* Y4SiO8 in C2/m, at 1.5 GPa: GGA-PBEsol conduction-band effective mass 0.56 m0
* trigonal CaO6Zn5 in No. 156: LAK conduction-band effective mass 0.26 m0
* orthorhombic BC5Cl2MnO5 in No. 43, P = 1 GPa: r2SCAN+rVV10 conduction-band effective mass 2.08 m0
* M-type LuO4Ta, biaxially strained by +2% in the (100) plane: HSE (remark: doubtful) conduction-band effective mass 1.37 m0
* monoclinic C7H11NO4 in No. 4, P = 4 GPa: vdW-DF3-opt1 (remark: doubtful) conduction-band effective mass 4.03 m0
* monoclinic CdI3Li in No. 12: r2SCAN+rVV10 conduction-band effective mass 0.36 m0
* cubic N2Pt in No. 205, biaxially strained by -0.5% in the (111) plane: r2SCAN+rVV10 conduction-band effective mass 0.59 m0
* Al3B4N7 in R3m, +1% uniaxial strain along [11-20]: r²SCAN conduction-band effective mass 0.42 m0
* triclinic ordered Hf0.25Zr0.75O2 in No. 1: r2SCAN+rVV10 conduction-band effective mass 1.95 m0
* tetragonal Cd2GaLiSe4 in No. 121: TASK conduction-band effective mass 0.22 m0
* Mg4ZnSSe4 in P1: r²SCAN conduction-band effective mass 0.21 m0
* trigonal BaS3Ti in No. 156: LAK conduction-band effective mass 1.22 m0
* monoclinic AsCl2SbTe2 in No. 8: HSE06+D3(BJ) conduction-band effective mass 0.22 m0
* monoclinic Al4As3CdSbSe in No. 6, biaxially strained by +2.25% in the (100) plane: mBEEF conduction-band effective mass 0.12 m0
* tetragonal ordered Hg0.6Zn0.4S in No. 119: r²SCAN conduction-band effective mass 0.08 m0
* HfSiO4 in I41/amd, +1% uniaxial strain along [001], other dimensions held: GLLB-SC (remark: doubtful: the result may have an error that comes from the set-up or the analysis) conduction-band effective mass 2.01 m0